| crystal | symmetry | system | theory | remark | result | lab value |
|---|---|---|---|---|---|---|
| MnBrCl | Pmm2 | - | r2SCAN+rVV10 | - | density 3.40 g/cm^3; cohesive energy per atom 3.45 eV per atom | - |
| CuI containing 10^16.5 O atoms/cm³, grown at 250 °C and anion richness 0.75 (0 = anion-poor, 1 = anion-rich) | - | - | VASP (PBEsol with hybrid band edges) | - | common logarithm of the number of holes per cubic centimeter 18.82; log10 of the compensating charge concentration in cm⁻³ 17.28; log10 of the solid solubility limit in atoms/cm³ 19.16; chemical potential excess over saturation -0.366 eV | - |
| Th2Ni2I | P-6m2 | - | r2SCAN+rVV10 | - | average volume per atom 25 Å^3/atom | - |
| InP with 5×10¹⁶ cm⁻³ Mg at +0.6% strain | - | - | VASP (PBEsol) | - | binding energy E_b 28.3 meV; √⟨r²⟩ 3.49 nm; T_freeze-out 113 K | - |
| zinc blende HgSe | F-43m | (100) facet | r2SCAN meta-GGA | - | surface energy 0.1 J/m2 | - |
| AsClF4 | Imm2 | - | r2SCAN+rVV10 | - | formation enthalpy -1.9 eV per atom | - |
| ThSnF6 | P2_1/m | - | HSE06 hybrid DFT | - | calculated direct gap E_g^dir 5.93 eV | - |
| GaSb containing 10^20.1 Be atoms/cm³, grown at 700 °C and anion richness 0.56 (0 = anion-poor, 1 = anion-rich) | - | - | VASP (PBEsol with hybrid band edges) | in holes, at the solubility limit | log10 of the doping limit in cm⁻³ 19.93 | - |
| α-Ta2C | P-3m1 | - | r2SCAN meta-GGA | - | formation enthalpy -0.7 eV per atom | formation enthalpy -51 kcal/mol, or -0.737 eV/atom (298 K) |
| TlCd2Cl7 | R-3m | - | HSE06 hybrid DFT | - | calculated direct gap E_g^dir 1.59 eV | - |
| CaLa2TiO6 | R-3 | - | r2SCAN meta-GGA | - | net spin moment 0.0 μB/atom | - |
| Mg4PCl5 | C2/m | - | r2SCAN+rVV10 | - | net spin moment 0.0 μB/atom | - |